DFT results

La2Cu2O5 (C2/m)
functional: r²SCAN
shortest distance between two atoms: 1.872 Å

LaNb2O6 (C2/m), (110) surface, 14.7 Å film
functional: HSE06
theoretical smallest direct gap: 1.556 eV

MgZr4Rh5 (P4/mmm), (110) surface, 9.2 Å film
functional: GGA-PBEsol
density of states within about 0.2 eV of the Fermi level: 0.589 states/eV per atom

LaAg2Sn (P63/mmc), Ge substituting for Sn, 1 in 8
functional: r²SCAN
substitution energy: 0.56 eV

RuSn$_{4}$(0 1 0) slab (Ccce), 11.8-Å-thick slab
functional: r²SCAN
mean distance to the nearest neighbour: 2.710 Å
distance between the film's outermost nuclei: 8.558 Å
shortest distance between two atoms: 2.682 Å

CN, (010)-cut slab, approx. thickness 11 Å, Si instead of the outermost C
functional: HSE06
theoretical band gap: 0.00 eV

Ca3Ag2Al9 (C2/m), Hg substituting for Al (8-fold site), 1 in 18
functional: r²SCAN
density of states within about 0.4 eV of the Fermi level: 0.246 states/eV per atom

RhCu$_{5}$(1 1 0) slab (P4/mmm), 7.3-Å-thick slab
functional: vdW-DF-cx
work function: 4.75 eV

Al$_{5}$P$_{2}$Sb$_{3}$(1 0 0) slab (Imm2), 4.2-Å-thick slab
functional: GGA-PBEsol
surface energy: 0.59 J/m²

ScBi$_{2}$AlO$_{6}$ (P2$_{1}$/c)
functional: GGA-PBEsol
hole mass (harmonic mean over directions): 1.180 m_e
shear modulus (Hill average): 78.55 GPa
Young's modulus (Hill average): 205.3 GPa
Poisson's ratio (Hill average): 0.307
longitudinal speed of sound in a polycrystal: 5.859 km/s

Sr$_{6}$IrPt (P-31c), point defect $\mathrm{Pt_{Ir}}$ (q = 0), 32-site supercell, all Δμ = 0 relative to the elemental phases
functional: GGA-PBEsol
formation energy: -1.47 eV

ScNi$_{3}$PtAu (R3m)
functional: r²SCAN
elastic Debye temperature: 354.9 K